Calculated properties

We ran DFT (r2SCAN) on the 193Ir Mössbauer spectrum of Sc3NiIr2 [Cmmm] and found that its Ir Mössbauer isomer shift with respect to iridium metal is 1.57 mm/s.

When Sr3Al2P4 [C2/c] is calculated with DFT (r2SCAN), the me* at 6° from the ab-plane normal is 0.60 m_0, the electron effective mass along [010] is 0.63 m_0 and the electron effective mass at 6° from the a axis is 1.5 m_0.

When W₃GaAl₃Ge₂ [#5] is calculated with DFT (r2SCAN), the spectral reflectance R(λ) at 450 nm is 42 %, the spectral reflectance R(λ) at 550 nm is 44 %, the spectral reflectance R(λ) at 633 nm is 46 % and the spectral reflectance R(λ) at 650 nm is 46 %.

We ran DFT (r2SCAN) on Ti₂NbPd₈ [#12] and found that its magnitude of e²qQ/h at the Nb site is 22.0 MHz and its highest-frequency Nb NQR line is 3.52 MHz.

We ran DFT (r2SCAN) on Hf2Mn3Ga [R-3m] and found that its bulk modulus B is 100 GPa.

When C₁₂H₁₅N₇O₂ [#11] is calculated with r2SCAN+rVV10, the mean atomic volume is 8.6 Å³/atom.

When Ba4Sb3 [I-43d] is calculated with r2SCAN+rVV10, the unscreened Drude plasma energy is 1.48 eV, the lowest plasmon excitation energy is 9.85 eV, the fraction of incident sunlight absorbed by an opaque specimen is 70 %, the daylight transmission at 10 nm thickness is 43 % and the mean imaginary part of the interband dielectric function from 800 to 2500 nm is 6.1.

When MoIr₅ [#189] is calculated with DFT (r2SCAN), the bulk modulus B is 367 GPa.

When Hf8C3N3S2 [P-3m1] is calculated with DFT (r2SCAN), the nearest-neighbour bond length d(Hf–C) is 2.22 Å, the nearest-neighbour bond length d(Hf–N) is 2.24 Å and the nearest-neighbour bond length d(Hf–S) is 2.62 Å.

When LiTlNpSe3 [Cmcm] is calculated with r2SCAN+rVV10, the average QTAIM atomic volume of Li is 3.5 Å³, the average QTAIM atomic volume of Tl is 30.7 Å³, the average QTAIM atomic volume of Np is 20.4 Å³ and the average QTAIM atomic volume of Se is 34.6 Å³.

When Sr₄Cr₃O₉ [#1] is calculated with r2SCAN+U, the effective hole mass 28° away from the [11̄0] direction is 16 m_0 and the hole effective mass at 2° from the c axis is 19 m_0.

When EuMgPb [#62] is calculated with DFT (r2SCAN), the europium 5d density of states at the Fermi energy per eV per europium atom is 0.27, the europium 4f density of states at the Fermi energy per eV per europium atom is 0.34, the lead 6s density of states at the Fermi energy per eV per lead atom is 0.007 and the lead 6p density of states at the Fermi energy per eV per lead atom is 0.15.

When YScInAl [P4mm] is calculated with DFT (r2SCAN), the Y 4d orbital occupancy per atom is 2.2, the EF-referenced center of mass of the occupied Y 4d partial DOS is -2.07 eV, the Sc 3d orbital occupancy per atom is 1.9, the EF-referenced center of mass of the occupied Sc 3d partial DOS is -1.79 eV, the In 5s orbital occupancy per atom is 1.2 and the EF-referenced center of mass of the occupied In 5s partial DOS is -6.10 eV.

When TlBa₂PaO₆ [#12] is calculated with DFT (r2SCAN), the enthalpy of formation is -2.87 eV per atom.

When NdAuSb₂ [#129] is calculated with r2SCAN+rVV10, the unscreened Drude plasma energy is 4.76 eV, the lowest bare plasma energy over all polarisations is 2.21 eV, the lowest plasmon excitation energy is 14.39 eV, the fraction of incident sunlight absorbed by an opaque specimen is 43 %, the daylight transmission at 10 nm thickness is 19 % and the spectral width of the indefinite-permittivity range is 0.07 eV.

We ran DFT (r2SCAN) on Mg2Rh2In [Immm] and found that its main component Vzz of the EFG tensor at In is 25.6 ×10²¹ V/m², its quadrupole asymmetry parameter for indium is 0.75, its magnitude of e²qQ/h at the In site is 478 MHz and its highest-frequency In NQR line is 75.9 MHz.